Computed values

TASK on r2SCAN+rVV10 geometries run on 2H-WSe2 (P63/mmc) with Br on 1.56% of the Se sites (5.0×10²⁰ cm⁻³), bulk layered crystal, periodic array of neutral dopants, at the undoped r2SCAN+rVV10 lattice, no spin-orbit coupling (remark: not checked against measurements; its carriers are neither clearly free nor bound; the conduction band edge is ill-defined) finished: shift of the lowest majority-spin component of the split CBM relative to the undoped CBM = -0.175 eV, spectral weight (lowest level of the split CB edge, majority spin) = 28 %, energy change from undoped to doped crystal for the second-lowest majority-spin sublevel of the conduction band minimum = -0.061 eV, spectral weight of the second-lowest level into which the conduction band edge splits, majority spin = 49 %, ΔE on doping of the third-lowest level into which the CB edge splits, majority spin = 0.067 eV, spectral weight of the third-lowest component of the split conduction band edge, spin majority = 8 %
harmonic transition-state theory on optB88-vdW//rev-vdW-DF2 run on reaction Al(C2H5)* + H* → Al* + C2H6* on Al-terminated D023-ZrAl3(110) (remark: the same calculation in rev-vdW-DF2 missed its lab check on barriers) finished: 200 °C forward rate constant per site at unit coverages, log10(k/s⁻¹) = -6.3, 300 °C forward rate constant per site at unit coverages, log10(k/s⁻¹) = -2.9, 400 °C forward rate constant per site at unit coverages, log10(k/s⁻¹) = -0.5, log10 of the reverse rate constant in s⁻¹ at 300 °C, per site at unit coverages = -4.1
optB88-vdW//rev-vdW-DF2 run on Co(acac)2 adsorbed on Si-terminated CoSi2(111) precovered with 4.0 CH3 per nm², 1.49 nm² cell, acac: acetylacetonate (remark: the same calculation in rev-vdW-DF2 missed its lab check on clean surfaces; the surface itself rearranges) finished: energy of adsorption (negative = exothermic) = -1.52 eV
HSE06 on r2SCAN geometries run on amorphous In-Zn oxide (In:Zn = 1:3), O atom (bonded to 4 Zn; 3.26 Å from the defect) at an O vacancy with one H 3.0 Å away (charge -1; as H on metal; the missing O was bonded to 1 In and 3 Zn; the metals nearest to the vacant site are Zn at 1.4 Å, Zn at 1.5 Å, In at 2.1 Å, Zn at 2.5 Å and Zn at 3.2 Å) (remark: such values missed their lab check; a learned potential made the glass; it may ionize in a larger cell; metals trap two of the electrons, and in HSE06 such forms are almost never as stable as charge +1) finished: ¹⁷O quadrupole coupling C_Q (eQV_zz/h) = -1.96 MHz
r2SCAN on HSE06 geometries run on germanium, N–vacancy complex (N_Ge–V_Ge), at the measured lattice, charge -2, spin 1/2, about Cs symmetry, nucleus: Ge with 4 Ge at 2.45 to 2.49 Å, 4.33 Å from the atom with the most spin, mean of 2 alike (remark: probably depends on the cell's size; sensitive to the k-mesh; the isotropic part lacks core polarization) finished: isotropic hyperfine coupling A_iso of the ⁷³Ge nucleus = -11.0 MHz, uniaxial part (A∥ − A_iso)/2 of the Ge-73 hyperfine tensor = -2.11 MHz
r2SCAN run on alpha-Al2O3 (space group R-3c), N on O's site next to a vacancy of O, net spin 1 μB at charge 0 and 0 μB at charge -1 (remark: this method missed its lab check) finished: trap level Et − Ev (0/1−) = 3.93 eV, trap depth Ec − Et (0/1−) = 3.22 eV
PBE0-D3(BJ)/SMD//B3LYP-D4 run on the aqueous cleavage of the Si-N bond of Si(NH2)3-N(SiH3)2 (a cluster model of silicon nitride) by water (helped by acetic acid), 3 further explicit waters, etchant at 1 mol/L, associative path (remark: this method missed its lab check; probably overstates the barrier, as another protonated group would leave first; ωB97M-V's Si-N barriers are far below those from measured etch rates) finished: activation free energy at 25 °C (largest rise from the reactants or any earlier minimum, on or off the pathway) = 60.9 kJ mol⁻¹, log10 k (Eyring, per bond, k in s⁻¹, 25 °C, 1 M etchant) = 2.1
optB88-vdW//rev-vdW-DF2 run on SiH2CH3 adsorbed on Ni/Si-terminated NiSi(111) precovered with 8.6 CO per nm², 1.16 nm² cell (remark: the same calculation in rev-vdW-DF2 missed its lab check on clean surfaces; the surface itself rearranges; the layer rearranges into a higher form than its reference, and a lower one may exist) finished: ΔEf (vs. CH4(g), SiH4(g), H2(g)) = -0.07 eV, adsorption energy relative to that on the clean surface (positive = destabilized) = 0.69 eV
ωB97M-V/SMD//B3LYP-D4 run on the aqueous cleavage of the Si-O bond of Si(OH)-O at a corner of the cube Si8O12, whose other corners bear H (a cluster model of SiO2) by HF with H3O⁺, 3 further explicit waters, etchant at 1 mol/L, its parts already together, associative path (remark: this method missed its lab check; in ωB97M-V/SMD it lies below a neighboring minimum, so is no barrier from that side) finished: ΔG‡ of the second TS (Si–O scission with H transfer, 25 °C) measured from the separated reactants = 62.2 kJ mol⁻¹
rev-vdW-DF2 run on HCOOH* decomposition to CHOH* and O* on the (111) face of iridium carrying 1.9 acetylacetonate groups per square nanometer, 1.61 nm² cell, acac: acetylacetonate (remark: this method missed its lab check on clean surfaces' barriers) finished: transition-state energy relative to the adsorbed reactant = 0.91 eV, reverse activation energy relative to the separately adsorbed products = 0.80 eV
RPBE//rev-vdW-DF2 run on the reaction Mo((CH3)3CN)2Cl2* → Mo((CH3)3CN)2Cl* + Cl* on Mo(110) precovered with 14.3 Al per nm², 1.75 nm² cell (remark: the clean surface's value is doubtful; the top lies below the separated reactants or products) finished: ETS(covered) − ETS(clean), both relative to the gas phase = 1.57 eV
r2SCAN on HSE06 geometries run on monoclinic ZrO2 (space group P21/c), C on O's site next to Si on Zr's site, charge +3, spin 1/2, on the O site with 3 Zr at a mean 2.09 Å, about C1 symmetry, nucleus: Zr with 6 O at 2.02 to 2.26 Å and 1 C at 2.73 Å, 2.73 Å from the atom with the most spin (remark: the isotropic part lacks core polarization; in a test radical the isotropic part was over 25% off the all-electron value) finished: ⁹¹Zr anisotropic hyperfine coupling constant b (A∥ = a + 2b) = -5.33 MHz
HSE06 run on oxygen vacancy near the interface between Al2O3 and As-terminated GaAs(001), 5.9 Å into the amorphous Al2O3 from interface 1, the upper As-terminated (001) face of GaAs against Al2O3, at a site bonded to 3 Al, Fermi level at the VBM of GaAs, against O2 molecules (remark: one site in one model; includes a wider rearrangement of the stack; not converged with the cell's size; a lower structure may be missing; not checked against measurements) finished: E_form(q = +2) = 7.46 eV
RPBE//r2SCAN+rVV10 run on unpassivated clean InAs(110) surface, reaction PH3(g) → PH2* + H* (dissociative adsorption; PH2 goes to the In atom and H to the As atom) at two bonded surface atoms (bare In and bare As), slab model with a 1.57 nm² lateral cell (remark: not checked against measurements) finished: E_ads before reaction (negative = bound) = -0.15 eV, reaction energy ΔE, separated reactants → product = 0.05 eV
rev-vdW-DF2 run on reaction CH3OH* → CH3* + OH* on Rh(111) precovered with 1.3 hfac per nm², 1.57 nm² cell, hfac: hexafluoroacetylacetonate (remark: this method missed its lab check on clean surfaces' barriers; the barrier may be too high, as the path starts above the reactants' lowest state; the clean surface's cell may differ in width) finished: ETS(covered) − ETS(clean), both relative to the gas phase = -0.17 eV
r2SCAN run on amorphous indium gallium oxide with an atomic In:Ga ratio of 3:1, O atom (bonded to 3 In; to 4 In without the defect; 1.60 Å from the defect) at interstitial H (charge +1; as a hydroxyl; nearest metals In at 2.6 Å, In at 2.6 Å, In at 2.6 Å, In at 2.8 Å and In at 3.2 Å) (remark: not checked against measurements; a learned potential made the glass; includes a lasting rearrangement of the glass; without the cell's charged background, about 0.2 eV higher per unit of positive charge; with the core hole its sign may differ) finished: O 1s binding energy shift in the initial-state approximation, relative to the O mean in the pristine film = -0.15 eV, O 1s BE shift (initial state only, same atom, defective minus pristine) = -0.07 eV
B2GP-PLYP-D3(BJ)//ωB97X-D3(BJ) run on the gas-phase dissociation W(vtms)(CO)4 → W(vtms)(CO)3 + CO, vtms: vinyltrimethylsilane (remark: not checked against measurements) finished: bond dissociation energy D_0 = 1.57 eV
transition-state theory on r2SCAN+rVV10 run on α-cristobalite SiO2(101) with a single-silanol surface concentration of 4.9 × 10¹⁴ cm⁻², reaction O-H* + Mg(EtCp)2 → O-Mg(EtCp)* + EtCpH (first ligand exchange), simulation box cross-sectional area: 1.63 nm2 (remark: this method missed its lab check on barriers; the products lie above the transition state) finished: log10(k/s⁻¹) from the adsorbed state at 100 °C = 11.0, log10(k/s⁻¹) from the adsorbed state at 200 °C = 11.4, log10(k/s⁻¹) from the adsorbed state at 300 °C = 11.6, log10(k/s⁻¹) from the adsorbed state at 400 °C = 11.8
rev-vdW-DF2 run on bare (100) surface of MgO, ordered monolayer of the sulfonic acid C6H6O3S (R-SO3H → RSO3* + H*, R = phenyl, H* on a surface anion), packing density 3.79 molecules/nm², 2 per supercell (remark: this kind of calculation missed its lab check) finished: monolayer thickness (top atom of the uncoated surface to top atom of the molecules, excluding H) = 7.1 Å
PBEsol run on Co (space group P63/mmc), in uniaxial strain normal to (11-20), lateral lattice held (remark: past the first instability in PBEsol) finished: volume change at 12% tensile strain = 12.0 %, volume change at 15% tensile strain = 15.0 %, volume change at 18% tensile strain = 18.0 %, volume change at 21% tensile strain = 21.0 %, volume change at 24% tensile strain = 24.0 %, volume change at 27% tensile strain = 27.0 %
PBEsol + non-self-consistent spin-orbit coupling on rescaled r2SCAN geometries run on TaN (space group P-6m2), free-standing 1.3 nm thick (0001) film, 9 atomic layers, both faces Ta-terminated, with 6.7 H atoms/nm² adsorbed in an ordered layer on the top face, 300 K, current along [11-20] (remark: not checked against measurements; a slightly lower magnetic state may exist) finished: width-normalized ballistic conductance = 5.00 G₀/nm, ballistic conductance per unit cross-sectional area = 0.300 ×10¹⁵ S/m², Sharvin conductance per unit area relative to the bulk value = 15.8, (σ/τ)/(σ/τ)_bulk at equal constant τ = 14.4
HSE06 run on monoclinic hafnium oxide, Ca–Si complex (Ca_Hf–Si_Hf), -1 charge state, S = 1/2, symmetry close to C1 (remark: this charge is never the stable one) finished: total net spin on calcium atoms = 0.00 electrons, total net spin on hafnium atoms = -0.02 electrons, total net spin on oxygen atoms = 1.02 electrons, total net spin on silicon atoms = 0.00 electrons
HISS run on Ge dangling bond (backed by two Si and one Ge) with P in place of the Ge near the interface of SiO2 on relaxed Si0.5Ge0.5(001), distance from interface 2 into the Si0.5Ge0.5: 0.5 Å (remark: one site in one model; not checked against measurements) finished: passivation reaction energy (negative if exothermic) exchanging atoms with black P and Ge (Fermi level at mid-gap of Si0.5Ge0.5) = -1.29 eV
RPBE on r2SCAN geometries run on Zr (space group P63/mmc), Mn migration by the vacancy mechanism, on Zr's site, paired with a vacancy of Zr (remark: not checked against measurements) finished: migration barrier within the (001) plane = 0.85 eV, upper limit on the migration energy for diffusion in all three dimensions = 0.91 eV, peak energy of the highest impurity–vacancy exchange step, measured from the most strongly bound impurity–vacancy pair = 0.85 eV, binding energy of the solute–vacancy pair (positive values mean binding) = -0.01 eV